Simulation summary

| crystal | system | theory | remark | result |
|---|---|---|---|---|
| Ge(100)-(2×1), with one H on each dimer atom | etch step (*Ge)2(*GeH)Ge• + CF4(g) → (*Ge)2(*GeH)GeF + CF3(g) (the dangling bond taking F from CF4), 1.28 nm² cell | transition-state theory on RPBE//r2SCAN+rVV10 | r2SCAN+rVV10 missed its lab check on barriers; semilocal DFT tends to lower or remove radicals' barriers | base-10 logarithm of the reaction rate in s⁻¹ per unoccupied site, starting from the gaseous reactant at 1 Torr and 25 °C -19.6; base-10 logarithm of the reaction rate in s⁻¹ per unoccupied site, starting from the gaseous reactant at 1 Torr and 250 °C -9.6; base-10 logarithm of the reaction rate in s⁻¹ per unoccupied site, starting from the gaseous reactant at 1 Torr and 600 °C -4.0 |
| amorphous SiO2 with 4.1 F per nm² | ligand transfer F* + AlCl2(CH3) → Cl* + AlFCl(CH3), which hands Cl to a top Si atom (originally bonded to 3 O and 1 F), 1.45 nm² cell | transition-state theory on ωB97M-V//r2SCAN+rVV10 | r2SCAN+rVV10 missed its lab check on barriers; a higher saddle may lie on the way; one patch of a glass that a learned potential made; the products lie above the transition state; the surface is metastable, as it has a lower form | log10 of the rate per vacant site in s⁻¹ for barrier crossing from the gas phase, 1 Torr and 150 °C -2.8; log10 of the rate per vacant site in s⁻¹ for barrier crossing from the gas phase, 1 Torr and 250 °C -2.2; log10 of the rate per vacant site in s⁻¹ for barrier crossing from the gas phase, 1 Torr and 350 °C -1.8; log10 k_ads→TS (s⁻¹) at 150 °C, adsorbed state as reactant -0.3; log10 k_ads→TS (s⁻¹) at 250 °C, adsorbed state as reactant 2.0; log10 k_ads→TS (s⁻¹) at 350 °C, adsorbed state as reactant 3.7 |